First-principles data

When an O atom (bonded to 2 In and 1 Ga; 3.69 Å from the defect) at an O vacancy holding two H (charge +2; as one H on metal and a hydroxyl; the missing O was bonded to 2 In and 1 Ga; nearest metals Ga at 1.8 Å, In at 2.4 Å, Zn at 2.9 Å, In at 3.0 Å and In at 3.7 Å) in amorphous InGaZnO4 (cooled at 270 K/ps) is calculated with HSE06 on r2SCAN geometries (remark: such values missed their lab check; a learned potential made the glass), the NQCC C_Q for ¹⁷O is 5.89 MHz.